compound	space group	system	method	remark	result
AlPd2Zr3	P4/mmm, no. 123	-	HSE06	-	mean density of states in a window of roughly ±0.2 eV centred on EF 0.650 states/eV per atom
NiTeS	P3m1	sheet, 2 layers	LDA (VWN)	-	mean density of states in a window of roughly ±0.2 eV centred on EF 0.500 states/eV per atom
CaNiIn2	-	(001) film, about 8 Å thick	LDA	-	mean density of states in a window of roughly ±0.2 eV centred on EF 0.701 states/eV per atom
InPdTiZr	P4mm, no. 99	-	r2SCAN	-	mean density of states in a window of roughly ±0.2 eV centred on EF 0.980 states/eV per atom; average Fermi velocity 2.743 10⁵ m/s
Zn3AgRh2	P4/mmm, no. 123	-	HSE06	-	mean density of states in a window of roughly ±0.2 eV centred on EF 0.185 states/eV per atom
LaRhNiP2	P4/nmm	(100) surface, 6.1 Å film	PBEsol	-	mean density of states in a window of roughly ±0.2 eV centred on EF 0.603 states/eV per atom
(001)-oriented Nb2Hf2C3 surface	C2/m, no. 12	d_slab = 16.0 Å	r2SCAN	-	mean density of states in a window of roughly ±0.2 eV centred on EF 0.449 states/eV per atom
(001)-oriented GaPdSc surface	Pnma, no. 62	d_slab = 15.0 Å	HSE06	-	mean density of states in a window of roughly ±0.2 eV centred on EF 0.524 states/eV per atom
(001)-oriented NbTaSc2Ge2 surface	P-4m2, no. 115	d_slab = 14.7 Å	HSE06	-	mean density of states in a window of roughly ±0.2 eV centred on EF 0.721 states/eV per atom
Ga5NiIr6	-	(001)-oriented film, thickness ≈ 13 Å, indexed as {110} in the underlying cubic cell, In substituted for the outermost Ga	HSE06	-	mean density of states in a window of roughly ±0.2 eV centred on EF 0.226 states/eV per atom; DOS spin polarization near EF 8.78 %; maximum atom-resolved spin moment 1.258 Bohr magnetons
Pt2TiScCa	I-4m2, no. 119	-	HISS	-	mean density of states in a window of roughly ±0.2 eV centred on EF 0.626 states/eV per atom
HfSb2	I4/mcm	(101) surface, 4.5 Å film	optB88-vdW	-	mean density of states in a window of roughly ±0.2 eV centred on EF 0.747 states/eV per atom
Y3Sb2S	P-3m1	(10-10) surface, 14.4 Å film	optB88-vdW	doubtful	mean density of states in a window of roughly ±0.2 eV centred on EF 0.425 states/eV per atom
ZrMgSb	-	(001)-oriented film, ~7 Å thick, indexed on the ordered crystal's axes	PBEsol	-	mean density of states in a window of roughly ±0.2 eV centred on EF 0.544 states/eV per atom
CuNi3Ca2Si2	P3m1, no. 156	-	HSE12s	-	mean density of states in a window of roughly ±0.2 eV centred on EF 0.415 states/eV per atom
ZrMoSi	Pnma	(001) surface, 16.3 Å film	MS-B86bl	-	mean density of states in a window of roughly ±0.2 eV centred on EF 0.545 states/eV per atom